Calculated properties

| compound | system | method | remark | formation energy E_f with respect to gaseous CH4, NH3 and H2 [eV] |
|---|---|---|---|---|
| Me-amd adsorbed on Ru(10-11) | Me-amd: N,N'-dimethylacetamidinate | RPBE//rev-vdW-DF2 | the same calculation in rev-vdW-DF2 missed its lab check | 4.55 |